DFT results

HSE06 predicts that Ag on Ga's site in beta-Ga2O3 (C2/m) (on the Ga site with 6 O neighbours at a mean 2.00 Å, net spin 1 μB at charge +1 and 2 μB at charge 0) (remark: the host also self-traps holes; such energies were too low in their lab check) has a vertical emission energy for radiative hole capture at charge state 0 of 0.15 eV and a vertical photoionization energy for hole emission from charge state +1 of 2.09 eV.
HSE06 predicts that H at an interstitial site (H_i) in baddeleyite (zirconia) (total spin moment of 0 μB in the +1 charge state and 1 μB in the 0 charge state) (remark: one charge is never the lowest (negative U); the host also self-traps holes; such energies were too low in their lab check) has a vertical emission energy for radiative hole capture at charge state 0 of 4.18 eV.
DD-r²SCAN predicts that H at an interstitial site (H_i) in indium phosphide (N↑ − N↓ equivalent to 1 μB at q = 0 and 0 μB at q = -1, higher-lying local minimum at q = 0) (remark: one charge is never the lowest (negative U); such values missed their lab check) has a vertical photoluminescence energy for electron capture at charge 0 of 0.40 eV, an optical ionization energy (vertical) for electron detrapping from charge -1 of 1.34 eV, a vertical emission energy for radiative hole capture at charge state -1 of 0.13 eV and a vertical photoionization energy for hole emission from charge state 0 of 1.08 eV.
r2SCAN gives N on O's site next to interstitial H in monoclinic HfO2 (P21/c) (on the O site with 4 Hf neighbours at a mean 2.20 Å, net spin 1 μB at charge -1 and 0 μB at charge -2, in a metastable form at charge -1) (remark: one charge is never the lowest (negative U); the pair isn't bound at some charges; the host also self-traps holes; such energies were too low in their lab check) a vertical emission energy for radiative hole capture at charge state -2 of 0.65 eV and a vertical photoionization energy for hole emission from charge state -1 of 4.05 eV.
HISS predicts that P on O's site in alpha-Al2O3 (R-3c) (net spin 0 μB at charge +1 and 1 μB at charge 0) (remark: a lower electronic state was found; such values missed their lab check) has a vertical photoluminescence energy for electron capture at charge +1 of 1.70 eV, an optical ionization energy (vertical) for electron detrapping from charge 0 of 7.29 eV, a vertical emission energy for radiative hole capture at charge state 0 of 2.16 eV and a vertical photoionization energy for hole emission from charge state +1 of 7.75 eV.
r2SCAN predicts that a substitutional vanadium impurity at the Si site in beta-silicon nitride (total spin moment of 0 μB in the +1 charge state and 1 μB in the 0 charge state) (remark: such energies were too low in their lab check) has a vertical photoluminescence energy for electron capture at charge +1 of 3.40 eV, an optical ionization energy (vertical) for electron detrapping from charge 0 of 4.67 eV, a vertical emission energy for radiative hole capture at charge state 0 of 0.32 eV and a vertical photoionization energy for hole emission from charge state +1 of 1.59 eV.
DD-r²SCAN gives a missing As atom adjacent to a substitutional Si impurity at the Ga site (v_As–Si_Ga) in gallium arsenide (N↑ − N↓ equivalent to 0 μB at q = +2 and 1 μB at q = +1, higher-lying local minimum at q = +2) (remark: one charge is never the lowest (negative U); the pair isn't bound at some charges; such values missed their lab check) a vertical photoluminescence energy for electron capture at charge +2 of 0.36 eV and a vertical photoionization energy for hole emission from charge state +2 of 0.98 eV.
DD-r²SCAN gives Sb on Si's site next to a vacancy of Ge in zinc-blende SiGe (F-43m) (an ordered alloy, net spin 0 μB at charge -1 and 1 μB at charge -2) (remark: it has rearranged away from the named sites; the same atoms are lower as another defect; a lower electronic state was found; such values missed their lab check) a vertical photoluminescence energy for electron capture at charge -1 of 0.26 eV, an optical ionization energy (vertical) for electron detrapping from charge -2 of 0.54 eV, a vertical emission energy for radiative hole capture at charge state -2 of 0.56 eV and a vertical photoionization energy for hole emission from charge state -1 of 0.83 eV.
HISS predicts that Mn at an interstitial site (Mn_i) in silicon (total spin moment of 5 μB in the +2 charge state and 4 μB in the +1 charge state) (remark: such values missed their lab check) has a vertical photoluminescence energy for electron capture at charge +2 of 0.72 eV, an optical ionization energy (vertical) for electron detrapping from charge +1 of 0.90 eV, a vertical emission energy for radiative hole capture at charge state +1 of 0.52 eV and a vertical photoionization energy for hole emission from charge state +2 of 0.70 eV.
HISS gives B at an interstitial site (B_i) in 4H-silicon carbide (N↑ − N↓ equivalent to 0 μB at q = +1 and 1 μB at q = 0, higher-lying local minimum at q = +1) (remark: one charge is never the lowest (negative U); such values missed their lab check) a vertical photoluminescence energy for electron capture at charge +1 of 0.93 eV, an optical ionization energy (vertical) for electron detrapping from charge 0 of 1.96 eV, a vertical emission energy for radiative hole capture at charge state 0 of 1.73 eV and a vertical photoionization energy for hole emission from charge state +1 of 2.75 eV.
r2SCAN gives a substitutional W impurity at the Hf site (W_Hf) in HZO (Pc) (total spin moment of 1 μB in the +1 charge state and 2 μB in the 0 charge state) (remark: the host also self-traps holes; such energies were too low in their lab check) a vertical emission energy for radiative hole capture at charge state 0 of 1.91 eV and a vertical photoionization energy for hole emission from charge state +1 of 3.61 eV.
r2SCAN gives a C vacancy (v_C) in carbon (Fd-3m) (total spin moment of 3 μB in the -1 charge state and 2 μB in the -2 charge state) (remark: such energies were too low in their lab check) a vertical photoluminescence energy for electron capture at charge -1 of 0.08 eV, an optical ionization energy (vertical) for electron detrapping from charge -2 of 0.28 eV, a vertical emission energy for radiative hole capture at charge state -2 of 4.07 eV and a vertical photoionization energy for hole emission from charge state -1 of 4.28 eV.
HSE06 gives a substitutional Fe impurity at the Si site (Fe_Si) in quartz (silica) (P3221) (N↑ − N↓ equivalent to 4 μB at q = 0 and 5 μB at q = -1, higher-lying local minimum at q = -1) (remark: such energies were too low in their lab check) a vertical photoluminescence energy for electron capture at charge 0 of 4.12 eV, an optical ionization energy (vertical) for electron detrapping from charge -1 of 6.65 eV, a vertical emission energy for radiative hole capture at charge state -1 of 1.17 eV and a vertical photoionization energy for hole emission from charge state 0 of 3.70 eV.
HSE06 gives a missing Ga atom (v_Ga) in IGZO (P2/m) (cation-ordered cell, M = 0 μB at charge -1, M = 1 μB at charge -2, metastable structure in charge state -1) (remark: one charge is never the lowest (negative U); the same atoms are lower as another defect; a lower electronic state was found; such energies were too low in their lab check) a vertical photoluminescence energy for electron capture at charge -1 of 2.13 eV and a vertical photoionization energy for hole emission from charge state -1 of 0.89 eV.
HSE06 predicts that a substitutional Zn impurity at the Al site (Zn_Al) in aluminum nitride (total spin moment of 1 μB in the 0 charge state and 0 μB in the -1 charge state) (remark: such energies were too low in their lab check) has a vertical photoluminescence energy for electron capture at charge 0 of 3.96 eV, an optical ionization energy (vertical) for electron detrapping from charge -1 of 5.27 eV, a vertical emission energy for radiative hole capture at charge state -1 of 0.32 eV and a vertical photoionization energy for hole emission from charge state 0 of 1.64 eV.
DD-r²SCAN predicts that H at an interstitial site (H_i) in hafnon (hafnium silicate) (total spin moment of 1 μB in the 0 charge state and 0 μB in the -1 charge state) (remark: one charge is never the lowest (negative U); such values missed their lab check) has a vertical photoluminescence energy for electron capture at charge 0 of 1.53 eV, an optical ionization energy (vertical) for electron detrapping from charge -1 of 6.51 eV, a vertical emission energy for radiative hole capture at charge state -1 of 2.07 eV and a vertical photoionization energy for hole emission from charge state 0 of 7.06 eV.
r2SCAN predicts that a missing In atom (v_In) in bixbyite indium oxide (Ia-3) (In site surrounded by 6 O atoms averaging 2.19 Å away, m_tot(q = 0) = 1 μB, m_tot(q = -1) = 0 μB) (remark: one charge is never the lowest (negative U); a lower electronic state was found; the host also self-traps holes; such energies were too low in their lab check) has a vertical emission energy for radiative hole capture at charge state -1 of 0.37 eV.
HISS predicts that a substitutional Pt atom (Pt_Ge) in germanium (total spin moment of 1 μB in the +1 charge state and 0 μB in the 0 charge state) (remark: the spin is unsure; such values missed their lab check) has a vertical photoluminescence energy for electron capture at charge +1 of 0.82 eV, an optical ionization energy (vertical) for electron detrapping from charge 0 of 1.05 eV and a vertical photoionization energy for hole emission from charge state +1 of 0.25 eV.
HISS gives Pb on Ga's site in wurtzite GaN (P63mc) (net spin 0 μB at charge +1 and 1 μB at charge 0) (remark: such values missed their lab check) a vertical photoluminescence energy for electron capture at charge +1 of 0.09 eV, an optical ionization energy (vertical) for electron detrapping from charge 0 of 1.69 eV, a vertical emission energy for radiative hole capture at charge state 0 of 2.37 eV and a vertical photoionization energy for hole emission from charge state +1 of 3.97 eV.